| formula | symmetry | system | method | remark | result |
|---|---|---|---|---|---|
| OH-terminated amorphous HfO2 (6.7 OH nm⁻²) | - | reaction [C2H5O]* + Ru(tmm)(CO)3 → [C2H5O]Ru(tmm)(CO)2* + CO (Ru(tmm)(CO)3 = tricarbonyl(trimethylenemethane)ruthenium) at a full inhibitor layer of ethanol (bound by EtOH + OH* → C2H5O* + H2O; 5.9 per nm²), less one molecule per cell,, 1.19 nm² of surface per supercell | rev-vdW-DF2//r2SCAN+rVV10 | not checked against measurements; a higher saddle may lie on the way; from a constrained structure, not a true saddle; one patch of a glass that a learned potential made; the constraint may raise the top | transition-state energy relative to the separated reactants 2.93 eV; activation energy Ea referenced to the adsorbed state 3.43 eV |
| the gas-phase dissociation BCl3(PMe3)⁻ (in loosely held pieces) → BCl2(PMe3)⁻ + Cl | - | - | ωB97M-V//ωB97X-D3(BJ) | not checked against measurements; the ion is at best metastable; a dipole-bound anion wouldn't show in this basis | dissociation energy D_0 3.94 eV |
| the reaction (MeCp)* → cyclo[C(CH2)CHCHCHCH]* + H* on Ir(111) | - | - | harmonic transition-state theory on optB88-vdW//rev-vdW-DF2 | the same calculation in rev-vdW-DF2 missed its lab check on barriers | decadic logarithm of the forward rate coefficient in s⁻¹ at 200 °C 8.0; decadic logarithm of the forward rate coefficient in s⁻¹ at 300 °C 9.0; decadic logarithm of the forward rate coefficient in s⁻¹ at 400 °C 9.6; log10 of the backward rate constant in site⁻¹ s⁻¹ at 300 °C and unit coverages 4.2 |
| Σ35 (513)[11-2] symmetric tilt grain boundary in fcc Rh | - | - | r2SCAN | this method missed its lab check | grain boundary energy (γgb) 1.358 J/m^2; excess volume per area, ΔV/A 0.31 angstrom |
| Si(111) slab with H atoms on the remaining surface sites | - | band of the antisymmetric Si-Cl stretch of Cl bonded to Si (one mode per cell) at the reacting site after the step SiH2Cl2(g) → SiHCl2* + H* (at two neighbouring top atoms (bare Si and bare Si)), computational cell 1.2 nm² in area | rev-vdW-DF2 | the product may have lower forms | harm. freq. 532 cm^-1 |
| gaseous V(O)Me3 | - | name: trimethyloxovanadium | ωB97M-V//ωB97X-D3(BJ) | - | V 3d character of the added electron's orbital in the geometry-optimised anion 84 %; C 2p character of the added electron's orbital in the geometry-optimised anion 6 %; H 1s character of the added electron's orbital in the geometry-optimised anion 4 %; rms radius of the added electron's orbital at the anion equilibrium geometry 1.2 angstrom |
| F on O's site in amorphous InGaZnO4 of low density (5.53 g/cm³) | - | at an O site originally bonded to Ga at 1.83 Å, Zn at 1.98 Å, In at 2.16 Å, Zn at 2.49 Å, Fermi level at the conduction band minimum, against ½F2 and ½O2 | r2SCAN | a learned potential made the glass; not checked against measurements; one site in one model; in a larger cell the conduction band may take its electrons | E_form, charge state -1 0.65 eV |
| amorphous SiO2 with 4.1 OH per nm² | - | reaction O-[C6H12BO2]* + MoO2Cl2 → O-MoOCl2(O[C6H12BO2])* at a full inhibitor layer of pinacolborane (bound by HBpin + H* → BC6H12O2* + H2; 2.8 per nm²), 1.45 nm² cell, gas at 10 Pa | transition-state theory on ωB97M-V//r2SCAN+rVV10 | not checked against measurements; an unconfirmed saddle; one patch of a glass that a learned potential made; the reference layer relaxed to a lower form; the slab has a lower form; with estimated vibrations | Arrhenius activation energy Ea with the adsorbed state as initial state, T = 400 °C 1.18 eV; log10(k/s⁻¹) from the adsorbed state at 400 °C 3.5; log10 of the reverse rate constant in s⁻¹ at 400 °C 7.3; base-10 logarithm of the per-site forward rate in s⁻¹ at 400 °C, assuming no reverse reaction -6.0 |
| clean ruthenium (0001) surface | - | bis(2,4-dimethylpentadienyl)ruthenium adsorbed on a full inhibitor layer of acetylacetone (enol) (bound by Hacac → C5H7O2* + ½ H2; 2.5 per nm²), 1.57 nm² of surface per supercell | r2SCAN+rVV10 | not checked against measurements | adsorption energy of the intact molecule, negative when bound -0.85 eV |
| amorphous In-Ga-Zn oxide (In:Ga:Zn = 2:1:2) | - | O atom (bonded to 2 In and 1 Ga; 3.36 Å from the defect) at an O vacancy (charge 0; the missing O was bonded to 1 In, 1 Ga and 1 Zn; nearest metals Ga at 1.6 Å, Zn at 1.6 Å, In at 2.0 Å, In at 3.5 Å and Ga at 3.6 Å) | r2SCAN | such values missed their lab check; a learned potential made the glass | ¹⁷O quadrupole coupling constant (C_Q) 5.28 MHz; quadrupolar asymmetry 0.43 |
| diamond (C) | - | molybdenum on a lattice site, defect charge -1, spin magnetic moment 1 μB | r2SCAN | rough, as its electronic state depends on the k-points; the force constants are rough | on-site IFC of Mo (softest axis) 40.3 eV/Å²; on-site force constant of Mo along the intermediate principal axis 40.6 eV/Å²; on-site force constant of Mo along the stiffest direction 47.6 eV/Å² |
| trigonal PdTe2 | P-3m1, #164 | r²SCAN geometry | r2SCAN + Boltzmann transport with a constant relaxation time | this method missed its lab check on Hall coefficients for a constant mean free path; without dispersion, so weakly bound layers or chains may lie too far apart | ordinary Hall effect (OHE) coefficient in a weak a-axis magnetic field at 295 K (negative for electrons) -2.92 ×10⁻¹⁰ m³/C; initial slope dρ_H/dB of the ordinary Hall resistivity at 295 K for B ∥ c (negative if electron-like) -3.24 ×10⁻¹⁰ m³/C; low-field ordinary Hall constant at 295 K, averaged over field directions (positive if hole-like) -3.02 ×10⁻¹⁰ m³/C |
| gas-phase abstraction Ta((CH3)3CN)(N(CH3)2)3 + H → Ta((CH3)3CN)(CH3NCH2)(N(CH3)2)2 + H2 | - | - | PW6B95-D3(BJ)//ωB97X-D3(BJ) | the same calculation in ωB97M-V missed its lab check on activation energies | activation enthalpy ΔH‡ at 298 K for the doublet pathway from isolated reactants 5.1 kJ mol⁻¹ |
| the first transition state in the aqueous cleavage of the Si-O bond of Si(OH)F2-OSiH3 (a cluster model of SiO2) by HO2⁻ (keeping its O-O bond) | - | 3 further explicit waters, etchant at 1 mol/L, associative path; at this point: Si-O forms | ωB97M-V/SMD//B3LYP-D4 | - | Si-O Wiberg bond order (bond to the leaving group) 0.75; IAO charge on the central Si atom 2.02 e; IAO-derived partial atomic charge on the O being displaced -1.01 e; forming-bond Si–O Wiberg index 0.13 |
| interstitial H at the coincidence interface of RuAl(110) with N-terminated TiN(111) | - | most stable site, one solute atom per 1.64 nm², matched at 13:21 surface cells, rotated by 11.3°, TiN strained by 1.7% and -1.2% | r2SCAN | an idealized interface, with no sites tried inside the TiN | r_min(H–Ru) measured from the solute 1.68 angstrom; r_min(H–Al) measured from the solute 1.82 angstrom; r_min(H–N) measured from the solute 2.15 angstrom; Bader charge on the H solute atom -0.36 e; Voronoi volume VV of solute H 7.9 Å^3 |
| MgAl2O4 spinel | Fd-3m | La on Al's site | DD-RSH-CAM | the carriers may be the host's own | emission linewidth at room temperature for electron capture by the +1 charge state 0.78 eV |